Computed values

formula & space group & case & method & E_surf [J/m2] \\
\hline
Hf2S & P63/mmc & (10-10) surface, 5.9 Å film & PET-OMAD-S (machine-learned potential) & 2.0 \\
NaLaS2(110) slab & I4_1/amd & 8.1 Å thick & PBEsol & 0.8 \\